With rev-vdW-DF2, we obtain for the band of the C-C stretch of CH3 bonded to C (mixed with the antisymmetric N-C stretch of CH2 bonded to C and N; rock of CH3 bonded to C; one mode per cell) at the reacting site after the step O-SiMe3* + SiH2(NEt2)2 → O-SiH2(NEt2)* + SiMe3(NEt2) (earlier: SiMe3(NMe2) binds at O-H and loses NMe2 as HNMe2) on (101) surface of α-cristobalite SiO2 with 4.9 Q³ silanols/nm² (lateral cell size 1.6 nm²) (remark: the product may have lower forms) a mean bond length ⟨r⟩ of the stretching bonds of 1.527 Å. With GGA-PBEsol, we obtain for the band of the Ru-C stretch of C bonded to O and Ru (one mode per cell) at the reacting site after the step CoCp(CO)2 → Co(C5H5)(CO)* + CO* on adsorbate-free Ru(0001) (lateral cell size 1.0 nm²) (remark: the product may have lower forms) a mean bond length ⟨r⟩ of the stretching bonds of 1.869 Å. With r2SCAN+rVV10, we obtain for the band of the symmetric Hf-O stretch of OH bonded to two Hf (mixed with the antisymmetric Hf-O stretch of O bonded to four Hf; one mode per cell) at the reacting site after the step O-HfCl3* + H2O → O-HfCl2(OH)* + HCl (earlier: HfCl4 binds at O-H and loses Cl as HCl) on hydroxylated monoclinic HfO2(-111), with 2.3 terminal OH and 2.3 bridging OH per nm² (1.3 nm² cell) (remark: the product may have lower forms) a mean bond length ⟨r⟩ of the stretching bonds of 2.097 Å and a Cartesian force constant of the bonded pair projected onto the bond axis of 9.1 eV/Å². With rev-vdW-DF2, we obtain for the band of the symmetric N-H stretch of weakly hydrogen-bonded NH2 bonded to Hf and Si (the lower in wavenumber of 2 such; one mode per cell) at the reacting site before the step N-HfCl(NH2)2* + NH3 → N-Hf(NH2)3* + HCl (earlier: HfCl4 binds at N-H and loses Cl as HCl, then NH3 replaces the grafted group's Cl with NH2, releasing HCl (twice)) on β-Si3N4(0001) with 6.0 NH2/nm² and 6.0 NH/nm² (lateral cell size 1.5 nm²) a mean bond length ⟨r⟩ of the stretching bonds of 1.031 Å. With rev-vdW-DF2, we obtain for the band of the W-C stretch of CH bonded to two C and W (mixed with the symmetric W-C stretch of CH bonded to two C and two W; C-C stretch of CH bonded to two C and W; the lower in wavenumber of 2 such; one mode per cell) at the reacting site after the step RuCp2 → Ru(C5H5)* + C5H5* on adsorbate-free W(110) (lateral cell size 1.1 nm²) (remark: the product may have lower forms) a mean bond length ⟨r⟩ of the stretching bonds of 2.161 Å. Calculations on the band of the O-H stretch of hydrogen-bonded OH bonded to Ga (one mode per cell) at the reacting site before the step O-HfCl3* + H2O → O-HfCl2(OH)* + HCl (earlier: HfCl4 binds at O-H and loses Cl as HCl) on a-InGaZnO4 terminated by OH at an areal density of 6.9 nm⁻² (lateral cell size 1.2 nm²) with GGA-PBEsol (remark: one small patch, and a learned potential made the glass; other bonds also changed, which the equation doesn't show) yield a mean bond length ⟨r⟩ of the stretching bonds of 0.988 Å. Calculations on the band of the antisymmetric Al-N stretch of N bonded to three Al and Si (mixed with the skeletal bend at Al bonded to four N; the higher in wavenumber of 2 such; 2 modes per cell) at the reacting site after the step SiMe3(NMe2) → SiMe3* + NMe2* on bare AlN(10-10) (0.9 nm² cell) with r2SCAN+rVV10 (remark: the product may have lower forms) yield a mean bond length ⟨r⟩ of the stretching bonds of 1.930 Å, a Cartesian force constant of the bonded pair projected onto the bond axis of 6.6 eV/Å² and a contribution of the assigned motion to the band of 44 %. With GGA-PBEsol, we obtain for the band of the O-H stretch of OH bonded to two Al (the lower in wavenumber of 2 such; one mode per cell) at the reacting site before the step O-H* + SiPh(OMe)3 → O-SiPh(OMe)2* + MeOH on hydroxylated α-Al2O3(0001) slab bearing 15.3 bridging OH per square nanometer of surface (lateral cell size 1.4 nm²) a mean bond length ⟨r⟩ of the stretching bonds of 0.973 Å. Calculations on the band of the O-H stretch of weakly hydrogen-bonded OH bonded to Hf and Si (one mode per cell) at the reacting site after the step O-H* + HfCl4 → O-HfCl3* + HCl on 4H-SiC(0001), with one OH on each top Si atom (1.0 nm² cell) with r2SCAN+rVV10 (remark: an idealized termination; the product may have lower forms) yield a mean bond length ⟨r⟩ of the stretching bonds of 0.976 Å, a Cartesian force constant of the bonded pair projected onto the bond axis of 43.6 eV/Å² and a H···O hydrogen-bond length of 2.35 Å. Calculations on the band of the antisymmetric Mo-C stretch of C bonded to three Mo, O and W (the 3rd highest in wavenumber of 3 such; one mode per cell) at the reacting site after the step W(CO)6 → W(CO)5* + CO* on adsorbate-free Mo(110) (lateral cell size 1.1 nm²) with r2SCAN+rVV10 (remark: the product may have lower forms) yield a mean bond length ⟨r⟩ of the stretching bonds of 2.214 Å, a Cartesian force constant of the bonded pair projected onto the bond axis of 4.2 eV/Å² and a contribution of the assigned motion to the band of 20 %. With rev-vdW-DF2, we obtain for the band of the Mo-O stretch of O bonded to Mo (one mode per cell) at the reacting site after the step O-H* + O-MoO2Cl* → (O)2MoO2* + HCl (earlier: MoO2Cl2 binds at O-H and loses Cl as HCl) on Si(100)-(2×1), with one OH and one H on each dimer, and every OH on the same side of the row (1.2 nm² cell) (remark: the product may have lower forms) a mean bond length ⟨r⟩ of the stretching bonds of 1.698 Å. With rev-vdW-DF2, we obtain for the band of the antisymmetric Si-C stretch of CH3 bonded to Si (mixed with the rock of CH3 bonded to Si; 2 modes per cell) at the reacting site after the step O-H* + SiMe3(NMe2) → O-SiMe3* + HNMe2 on Si0.5Ge0.5(100) decorated with OH on each dimer's Si atom and H on its Ge atom, zigzag along the row (lateral cell size 1.2 nm²) (remark: one random arrangement of the alloy; the product may have lower forms) a mean bond length ⟨r⟩ of the stretching bonds of 1.873 Å. Calculations on the band of the antisymmetric C-H stretch of CH3 bonded to Si (6 modes per cell) at the reacting site after the step SiHMe3 → SiMe3* + H* on adsorbate-free Ir(111) (lateral cell size 1.0 nm²) with rev-vdW-DF2 (remark: the product may have lower forms) yield a mean bond length ⟨r⟩ of the stretching bonds of 1.105 Å.